First-principles data

* Be3Mo on amorphous SiO2: r2SCAN meta-GGA (remark: a learned potential made the glass) unrelaxed work of separation 2.128 J/m2
* orthorhombic Y3As2 (Pnma, #62): r2SCAN+rVV10 average partial charge on yttrium by Bader partitioning 1.40 e, average partial charge on arsenic by Bader partitioning -2.10 e
* tetragonal Ni2IrGe (P4/mmm, #123): r2SCAN meta-GGA magnitude of the Ir quadrupole coupling constant 471 MHz, position of the highest-frequency peak in the iridium NQR spectrum 236 MHz
* α-VIr (Cmmm): PBE0 formation energy per atom -0.79 eV per atom